Q: What does vdW-DF give for CuAu-ordered Ga₀.₅Al₀.₅N (+2% isotropic strain within the (001) plane) (remark: without LO-TO splitting)?
A: The top zone-centre optical mode is 637 cm⁻¹.